DFT results

r2SCAN ΔSCF on r2SCAN+rVV10 geometries run on pristine NiAl (110) facet, O atom (bonded to C and Al, and to Al of the surface) of intact adsorbed AlMe2(OiPr), at a coverage of 1.08/nm² (remark: its lab check passed, but had no case like this) finished: O 1s core-level binding energy (CLBE, Fermi-level reference, aligned to one measured peak) = 531.52 eV
rev-vdW-DF2//r2SCAN+rVV10 run on bare anatase TiO2 (101) slab, reaction Ti(hfac)4* + 4 H* (on O) → Ti vacancy holding 4 H + Ti(hfac)4(g) at a top Ti atom (originally bonded to 5 O), 1.55 nm² surface cell (remark: not checked against measurements; a state may be metastable; crowded by its periodic images) finished: desorption energy of the etching product = 1.16 eV